Calculated properties

| Formula | System | Functional | Remark | Result |
|---|---|---|---|---|
| amorphous In-Ga-Zn oxide (In:Ga:Zn = 5:1:3) | O atom (bonded to 2 In and 1 Zn; 3.49 Å from the defect) at an O vacancy holding two H (charge +2; as one H on metal and a hydroxyl; the missing O was bonded to 3 In and 1 Ga; nearest metals Ga at 1.8 Å, In at 2.3 Å, In at 2.3 Å, In at 2.3 Å and In at 3.5 Å) | LAK on r²SCAN geometries | such values missed their lab check; a learned potential made the glass | quadrupole coupling C_Q of ¹⁷O 2.09 MHz |
| methylated amorphous SiO$_2$ with 2.8 × 10¹⁴ Si-CH$_3$/cm² and 1.4 × 10¹⁴ OH/cm² (SiOCH model) | reaction O-H* + AlEt3 → O-AlEt2* + C2H6 (AlEt3 = triethylaluminium), 1.45 nm² cell | ωB97M-V//r²SCAN+rVV10 with a CCSD(T) cluster correction | not checked against measurements; one patch of a glass that a learned potential made; the slab may have a lower form | reaction energy (from the separated reactants to the adsorbed products) -2.67 eV; reaction energy (from the separated reactants to the separated products) -2.21 eV; desorption energy of the gaseous product 0.46 eV |
| amorphous Ta$_2$O$_5$ with 4.7 OH/nm² | tetrakis(dimethylamido)hafnium adsorbed on a full inhibitor layer of butylphosphonic acid (bound by BuPO3H2 + OH* → PC4H10O3* + H2O; 4.7 per nm²), less one molecule per cell,, 1.27 nm² cell | HSE06-D3(BJ)//r²SCAN+rVV10 | not checked against measurements; one patch of a glass that a learned potential made; the reference layer relaxed to a lower form; the slab has a lower form | molecular adsorption energy (negative if bound) -0.88 eV |
| hydroxylated m-HfO$_2$(-111) with terminal and bridging OH coverages of 2.3 and 2.3 nm⁻² | C atom (in C4H11HfN2; bonded to 2 H, N and Hf) of the adsorbed product of the step O-Hf(NMe2)3* → O-Hf(NMe2)(NMeCH2)* + HNMe2 (earlier: Hf(NMe2)4 binds at O-H and loses NMe2 as HNMe2), coverage 0.76 per nm² | PBEsol ΔSCF on r²SCAN+rVV10 geometries | its lab check passed, but had no case like this; the product may have lower forms | core-level C 1s binding energy (from the vacuum level of the adsorbate-free surface, calibrated to one measured line) 288.67 eV |
| single silicon adatom on the silicon-terminated (011) face of MnP-structured IrSi | ideal cut, lowest-energy termination | RPBE + transition-state theory with r²SCAN vibrations | the same calculation in r2SCAN missed its lab check on pure metals' adatoms; the perfect crystal would probably distort at 0 K; the crystal distorts easily, so it may depend on the cell; may not be converged with the cell's size | log10 of the surface mass-transport diffusivity δD in cm³/s at 100 °C (along [100], stoichiometric crystal) -38.1; log10 of the surface mass-transport diffusivity δD in cm³/s at 300 °C (along [100], stoichiometric crystal) -28.2; log10 of the surface mass-transport diffusivity δD in cm³/s at 400 °C (along [100], stoichiometric crystal) -25.5 |
| B substituting for Si at the coincidence interface of tetragonal MoSi2(110) with β-Si3N4(0001) | substituting on the most open Si site, one solute atom per 0.53 nm², matched at 3:1 surface cells, rotated by 29.9°, Si3N4 strained by 3.1% and 2.8% | r2SCAN | not checked against measurements; an idealized interface, with no sites tried inside the Si3N4 | segregation energy from a substitutional site in bulk MoSi2 (negative if bound) -0.28 eV |
| the gas-phase reaction P(NHMe)3 → PH(NHMe)2 + HN=CH2 | - | transition-state theory on r²SCAN-D4//PBE0-D3(BJ) | not checked against measurements | log10 of the high-pressure rate constant in s⁻¹ (200 °C) -14.7; log10 of the high-pressure rate constant in s⁻¹ (300 °C) -9.8; log10 of the high-pressure rate constant in s⁻¹ (400 °C) -6.4 |
| CoSi2 | open step along [11-2] on the (111) surface, fluorite structure, unreconstructed, terrace ending in a whole Si-Co-Si layer, one layer high, from the vicinal (153) surface with terraces 5.6 Å wide, third lowest-energy edge termination in PBEsol at midway chemical potentials, whose least coordinated atom is Co with 4 neighbours, with 1 fewer Si atom per period than the crystal and its terraces would have | PBEsol | - | lowering of the step energy by relaxation (per period) 135 meV; number of missing neighbours per period (within 2.76 Å, beyond the terraces') 4; step period 6.51 Å; step height 3.07 Å |